Simulation summary

PBEsol run on TaFe4Al3 (P4/mmm) finished: lowest ω_opt(Γ) (< 0 if imaginary) = 95.56 cm⁻¹
HSE06 run on Rb2PdSSe (Imm2), (100) surface, 3.7 Å film finished: valence band maximum below the vacuum level = 4.20 eV
r2SCAN run on FePtNi2 (I4/mmm), neutral Pt vacancy, 32-atom cell, from the pure elements finished: defect formation enthalpy ΔHf = 2.02 eV
r2SCAN run on L12 Fe3Ga, point defect Co_Fe, 1 in 24 finished: density of states within about 0.4 eV of the Fermi energy = 0.440 states/eV per atom, near-EF spin polarization = -37.61 %, total magnetic moment per cell = 57.5 μB, highest spin moment of any atom = 2.618 μB
SOGGA run on ScTi3Co6Ni2 (R3m) (remark: doubtful: it includes the strain energy of another functional's geometry) finished: enthalpy of formation = -0.31 eV atom⁻¹
PBEsol run on Ba3LaO4(010) surface (C2/m), 7.5 Å film finished: surface energy σ = 0.76 J m⁻²
LDA run on BaSrZn2Sn2 (P-3m1) finished: density of states within about 0.4 eV of the Fermi energy = 0.254 states/eV per atom
HSEsol run on Ba5SrLa2In8 (I4/mmm) finished: density of states within about 0.4 eV of the Fermi energy = 0.528 states/eV per atom
HSE06 run on Ti3MoIr (Cmcm) finished: density of states within about 0.2 eV of the Fermi energy = 0.812 states/eV per atom
r2SCAN run on Ta7Mo (P2/m), Ti substituting for Ta (site 2 of 4), 1 in 28 finished: substitution energy E_sub = 0.12 eV
PET-MAD-S 1.6 (machine-learned potential) run on Si2GeSn (P3m1), point defect Sb_Sn (next to 3 Ge and 1 Si), 1 in 12 finished: substitution energy E_sub = 0.28 eV
N12 run on Pb5SnS6 (C2/m), neutral Sn interstitial, 36-atom cell, from the pure elements (remark: doubtful: it includes the strain energy of another functional's geometry) finished: defect formation enthalpy ΔHf = 1.90 eV
PBEsol run on Bi4S3O3 (Cc) finished: hole eff. mass (directional harmonic avg.) = 0.949 m_e
rVV10 run on VSn3SSe7 (Cm) finished: lattice parameter along the a axis = 13.55 angstrom, b-axis length = 3.797 angstrom, unit cell dimension c = 13.50 angstrom, density ρ = 5.412 g/cm³, average nearest-neighbor distance ⟨dNN⟩ = 2.634 angstrom, lattice parameter β (conventional cell) = 118.8 °
r2SCAN run on RhAu2Bi4 (C2/m), point defect V_Bi[0] (site 1 of 3), 28-atom cell finished: density of states within about 0.4 eV of the Fermi energy = 0.503 states/eV per atom
mBEEF run on In6AlSb7 (I-4m2), point defect V_Sb[0] (site 2 of 4), 28-atom cell, from the pure elements (remark: doubtful: it includes the strain energy of another functional's geometry) finished: defect formation enthalpy ΔHf = 2.31 eV
PET-OMat-S (machine-learned potential) run on TaNb3B4 (Pm-3m) finished: average volume per atom = 12.3 A^3/atom
PET-OMAD-S (machine-learned potential) run on CaZnGe (P31m), point defect V_Zn[0], 27-atom cell, from the pure elements finished: defect formation enthalpy ΔHf = 1.16 eV
LDA run on lithium carbodiimide (Li2CN2) (I4/mmm), (100) facet, 3.7 Å film finished: E_vac − E_CBM = 1.60 eV
BLYP+D3 run on SbS2, sheet finished: valence band maximum below the vacuum level = 4.38 eV
PBEsol run on zinc blende indium(III) antimonide (F-43m), point defect Pt_In, 1 in 16 (remark: doubtful) finished: substitution energy E_sub = 0.59 eV
rev-vdW-DF2 run on RuCu3Al4 (P4/mmm) finished: density of states within about 0.4 eV of the Fermi energy = 0.340 states/eV per atom
PBEsol run on RbK2Cl3 (Immm) finished: calculated largest energy gap near the Fermi level = 4.997 eV, calculated energy of the lowest unoccupied state relative to the highest occupied state = 4.997 eV
PBEsol run on thallium arsenic selenide (Tl3AsSe3) (R3m), point defect V_Tl[0], 28-atom cell, from the pure elements finished: defect formation enthalpy ΔHf = 1.22 eV